First-principles data

Within r²SCAN+rVV10, the (100) surface of stannous telluride (space group Pnma, orthorhombic) is found to have a specific surface energy of 0.25 J m-2.